| Compound | Symmetry | Functional | Lowest optical phonon at the zone centre (negative if imaginary) [cm⁻¹] |
|---|---|---|---|
| gamma-gallium monoselenide | R3m | PBE+D3(BJ) | 53.56 |
| Nb4TaC5 | P-6m2 | PET-OMat-S (machine-learned potential) | 51.66 |